Simulation summary

PBEsol+DMFT gives Hf3Rh4In in R-3m, no. 166 a largest lasting moment of a d shell in the paramagnet of 0.081 μB and a largest instantaneous moment of a d shell of 1.233 μB.